Calculated properties

formula  case  functional  remark  energy to detach one atom as an isolated adatom [eV]
Mn_4 on clean β-Mo₂N(001)  putative global minimum, unreacted with the surface  GGA-PBEsol  the same calculation in r2SCAN+rVV10 missed its lab check; rests on an intact structure that is metastable against reacting with the surface  0.76
Sn_4 cluster on the clean ZrN(100) surface  putative global minimum, unreacted with the surface  RPBE  the same calculation in r2SCAN+rVV10 missed its lab check; the program warned about an electronic state  -0.18
molybdenum cluster (n = 5) on a bare monoclinic-phase WO₃(001) substrate  putative global minimum, unreacted with the surface  GGA-PBEsol  the same calculation in r2SCAN+rVV10 missed its lab check; an atom lies within the surface; may include a change of the surface itself; includes the cost of raising sunken adatoms to the surface; rests on an intact structure that is metastable against reacting with the surface  -0.77
a 3-atom Nb cluster on bare GaAs(110)  lowest form found, unreacted with the surface  GGA-PBEsol  the same calculation in r2SCAN+rVV10 missed its lab check; an atom lies within the surface; rests on an intact structure that is metastable against reacting with the surface; the flat form isn't level  2.68
Rh_5 on NH-terminated TiN(111), NH filling every site of the next N layer  putative global minimum, unreacted with the surface  r²SCAN+rVV10  this method missed its lab check; a much lower form counts as reacted only by a slightly stretched bond; rests on an intact structure that is metastable against reacting with the surface; an idealized termination  1.62
5-atom Mg cluster on the Ta(110) surface  putative global minimum, unreacted with the surface  GGA-PBEsol  the same calculation in r2SCAN+rVV10 missed its lab check; a larger cell may hold a lower, longer shape  0.07
adsorbed 5-atom Mg cluster on hydroxylated monoclinic-phase HfO₂(1̄11) carrying 2.3 terminal and 2.3 bridging OH per nm²  putative global minimum, unreacted with the surface  GGA-PBEsol  the same calculation in r2SCAN+rVV10 missed its lab check; may include a change of the surface itself  0.21